Computed values

| Formula | Theory | Remark | Result |
|---|---|---|---|
| the reaction Mo(CH2CHCH2)* + O* → Mo(CH2CHCH)* + OH* on Mo(110) | harmonic transition-state theory on optB88-vdW//rev-vdW-DF2 | the same calculation in rev-vdW-DF2 missed its lab check on barriers | log10 of the forward rate constant in s⁻¹ (200 °C, per site at unit coverages) 0.2; log10 of the forward rate constant in s⁻¹ (300 °C, per site at unit coverages) 2.5; log10 of the forward rate constant in s⁻¹ (400 °C, per site at unit coverages) 4.0; log10 of the backward rate constant in s⁻¹ (300 °C, per site at unit coverages) 10.0 |
| scission of surface-bound Co(C2H5)Cl into surface-bound CoCl and C2H5 on the Al/Co termination of CoAl(110) | harmonic transition-state theory on rev-vdW-DF2 | this method missed its lab check on barriers; the program warned about an electronic state | log10 of the forward rate constant in s⁻¹ (200 °C) 10.3; log10 of the forward rate constant in s⁻¹ (300 °C) 10.6; log10 of the forward rate constant in s⁻¹ (400 °C) 10.9; log10 of the backward rate constant in s⁻¹ (300 °C, per site at unit coverages) 8.1 |